First-principles data

compound & space group & case & method & remark & result \\
\hline
AgAlCl6FrK & No. 216 & - & TM & doubtful & hole effective mass (harmonic mean over directions) 1.127 m_e \\
Sn3Ge2Si7 & Cm & +1.2% uniaxial strain along [001] & r²SCAN & - & cell volume per atom 24 Å³ per atom \\
Au4CaP2 & No. 166 & - & PET-MAD-S 1.6 (machine-learned potential) & - & second-order elastic constant C44 15.32 GPa; isotropic Poisson ratio (VRH) 0.391; longitudinal acoustic velocity (polycrystalline average) 3.137 km s⁻¹; polycrystalline shear wave velocity 1.326 km s⁻¹; Debye temperature ΘD from the average sound velocity 167.1 K \\
Cl6CsI & No. 148 & - & MS1 & - & ΔEf -0.7 eV per atom \\
Br2C6N4S2 & No. 14 & at 6 GPa & revM06 & - & theoretical E_gap 2.8 eV \\
GeN8PbSi4 & No. 82 & - & BEEF-vdW & - & second-order elastic constant C13 156.4 GPa; second-order elastic constant C33 261.4 GPa; second-order elastic constant C44 141.1 GPa; isotropic Poisson ratio (VRH) 0.276; longitudinal acoustic velocity (polycrystalline average) 7.970 km s⁻¹; polycrystalline shear wave velocity 4.434 km s⁻¹ \\
LiLuS2 & R-3m & -4.5% biaxial strain in the (0001) plane & r²SCAN & - & hole effective mass (harmonic mean over directions) 0.522 m_e; energy relative to the unstrained structure 40.63 meV per atom; mean in-plane stress (negative in compression) -7.980 GPa \\
BiPSb2Sc4 & No. 164 & - & PBEsol & - & ΔEf -1.0 eV per atom \\
LiO6Pb2Ti & No. 87 & - & MACE-MPA-0 (machine-learned potential) & - & cell volume per atom 12 Å³ per atom \\
Al2O7Ti2 & No. 15 & - & SevenNet-l3i5 (machine-learned potential) & doubtful: it relaxed to a cell whose proportions differ from the given one's by over 8% & arithmetic mean of the Voigt and Reuss shear moduli 31.77 GPa; VRH-averaged elastic modulus E 83.95 GPa; isotropic Poisson ratio (VRH) 0.321; longitudinal acoustic velocity (polycrystalline average) 6.224 km s⁻¹; polycrystalline shear wave velocity 3.195 km s⁻¹; Debye temperature ΘD from the average sound velocity 456.8 K \\
CNb3Sn & No. 63 & +3% biaxial strain in the (100) plane, other dimensions held & PBEsol & - & mean in-plane stress (negative in compression) 9.999 GPa \\
Ba3Sr3Ir3Al2Ga & Cm & +0.8% uniaxial strain along [010] & HSE06 & - & cell volume per atom 35 Å³ per atom \\